{"formula": "KI3Cl2", "sg": "P21/m", "xc": "r2SCAN+rVV10", "ρ [g/cc]": 3.73, "E_coh [eV/atom]": 2.17}
{"formula": "Li2TbAl", "sg": "Fm-3m", "xc": "DFT (PBEsol)", "ρ [g/cc]": 4.49, "electronic DOS g(EF) [per eV per atom]": 0.22}
{"formula": "Be2Al2S5", "sg": "C2", "xc": "DFT (r2SCAN)", "ρ [g/cc]": 2.35, "energy relative to competing phases [meV/atom]": 29, "E_coh [eV/atom]": 4.50}
{"formula": "TaWO5I", "sg": "Cm", "xc": "r2SCAN+rVV10", "ρ [g/cc]": 7.34, "energy relative to competing phases [meV/atom]": 97, "E_coh [eV/atom]": 6.33}
{"formula": "ZrCl4", "sg": "Fdd2", "xc": "r2SCAN+D4", "ρ [g/cc]": 2.96, "experiment": "ZrCl4 (monoclinic, P2/c): density 2.803 g/cm³ (288 K)"}
{"formula": "inverse spinel Zn2SnO4", "sg": "Imma", "xc": "DFT (r2SCAN)", "ρ [g/cc]": 6.42, "energy relative to competing phases [meV/atom]": 19, "E_coh [eV/atom]": 4.23, "experiment": "Zn2SnO4 (spinel, Fd-3m): density 6.393 g/cm³ (X-ray density)"}
{"formula": "AcTeSe", "sg": "P4/nmm", "xc": "DFT (LDA)", "ρ [g/cc]": 8.21, "electronic DOS g(EF) [per eV per atom]": 0.16}
{"formula": "LuB2C", "sg": "R-3m", "xc": "DFT (r2SCAN)", "ρ [g/cc]": 8.11, "energy relative to competing phases [meV/atom]": 100, "E_coh [eV/atom]": 6.61, "electronic DOS g(EF) [per eV per atom]": 0.20}